Calculated properties

crystal; case; functional; result
gaseous IrF3; -; PBE0-D3(BJ); "dipole moment 2.08 D; highest occupied molecular orbital eigenvalue, ε_HOMO -8.54 eV; calculated HOMO/LUMO gap, ΔE_H-L 3.99 eV; ZPE 15.6 kJ/mol; absolute entropy at 298 K (standard state) 323 J/(mol K); strongest infrared absorption peak, harmonic wavenumber 711 1/cm"
gaseous TaF5; name: tantalum pentafluoride; ωB97M-V without VV10//ωB97X-D3(BJ); dipole moment 0.00 D
gaseous GeMe2F2; -; PBE0-D3(BJ); "dipole moment 3.56 D; highest occupied molecular orbital eigenvalue, ε_HOMO -9.00 eV; calculated HOMO/LUMO gap, ΔE_H-L 8.52 eV; ZPE 204.9 kJ/mol; absolute entropy at 298 K (standard state) 358 J/(mol K); strongest infrared absorption peak, harmonic wavenumber 694 1/cm"
gaseous NHSiMe3; name: trimethylsilylaminyl radical; ωB97M-V without VV10//ωB97X-D3(BJ); dipole moment 1.77 D